Computed values

| Crystal | Space group | System | Method | Result |
|---|---|---|---|---|
| θ-MnN | - | In dopant on a Mn site (In_Mn), 1-in-16 replacement | MACE-MPA-0 (machine-learned potential) | energy of substitution 2.36 eV |
| InGa3Al2P6 | C222 | Pb substituting for Al, 1 in 4 | DFT-PBEsol | calculated maximum bandgap in the neighbourhood of the Fermi energy 0.499 eV; calculated ε(lowest unoccupied) − ε(highest occupied) 0.000 eV |